compound, symmetry, functional, remark, formation enthalpy [eV per atom]
CaY2InC, P4/mmm, OFR2, -, -0.47
ScRhCu2, I4/mmm, r²SCAN-L, -, -0.45
CsIrTe2, P63/mmc, PBEsol+SOC, doubtful: it includes the strain energy of another functional's geometry, -0.49
Ti2As, P4/nmm, MACE-MPA-0 (machine-learned potential), -, -0.86
Cu6TeSe6, R-3m, DFT (r2SCAN), -, 0.04
elpasolite-type NaK2GaF6, -, PET-MAD-S 1.6 (machine-learned potential), -, -3.12
TaMoSi4C6, P3m1, hybrid DFT (HSE06), -, 0.06
CuHg2AlSe4, I-4, hybrid DFT (HSE06), -, -0.56
ordered ZnS0.6Se0.4, I-4m2, r²SCAN+D3(BJ), doubtful: it includes the strain energy of another functional's geometry, -0.94
potassium lanthanum sulfide (KLaS2), P63/mmc, r²SCAN+D3(BJ)-ATM, -, -2.27
Mg3CdTe4, P-43m, vdW-DF3-opt2, -, -0.75
InAlGa2TeSe3, Cm, HSE06+D3(BJ), -, -0.57
Mg2PbSnS4, Pmm2, DFT (PBEsol), -, -0.94
ScHfIr2, P4/mmm, DFT (PBEsol), -, -0.94
A15 Mo3Al, Pm-3n, AM05, -, -0.25
BaCaHg2Al2, P-3m1, BEEF-vdW, -, -0.27
Na2MgSnBr6, R3, r²SCAN+SOC, -, -1.55
K3In2Cl5, I4/mmm, DFT (r2SCAN), -, -1.71
Cd5S2Se2Te, R3m, vdW-DF-C09, -, -0.54
ordered Sr1.75Ca0.25P, R3m, r²SCAN+SOC, -, -1.02
RbSrCO3F, P-6m2, DFT-LDA, -, -2.69
Ag2HfBr2Cl4, C2/m, PET-OMAD-S+D3(BJ) (machine-learned potential), -, -1.21
BaSn2O3, Imma, SevenNet-l3i5 (machine-learned potential), doubtful: it relaxed to a cell whose proportions differ from the given one's by over 8%, -1.79
ScNb2Zn6, P6/mmm, DFT-LDA, doubtful: it includes the strain energy of another functional's geometry, -0.14